First-principles data

α-cristobalite SiO2(101) with a surface fluorine density of 4.9 nm⁻², etch step (*O)3SiF + Cl(g) → (*O)2SiClF + *O• (Cl• breaking the Si-O back bond, from the Si side), cell area 1.63 nm²
functional: r²SCAN+rVV10
highest occupied level of the slab relative to the vacuum level before reaction: -9.39 eV
LUMO level of the slab before the etch step (E_vac = 0): -2.32 eV
outward dipole moment of the cell at the TS relative to the unreacted surface: -0.11 e Å

hydrogen-passivated silicon (111) surface, reaction AsH3(g) + H* → AsH2* + H2(g) (exchange with a surface group; the two bonds swap partners) at a surface Si atom, cell area 1.15 nm²
functional: r²SCAN+rVV10
remark: its k-points omit Γ, so the gap may be too wide
highest occupied level of the slab relative to the vacuum level before the reaction: -5.00 eV
vacuum-aligned lowest empty level of the slab before the surface reaction: -3.74 eV
vacuum-aligned highest occupied eigenvalue of the slab in the final state without any gas-phase product: -5.01 eV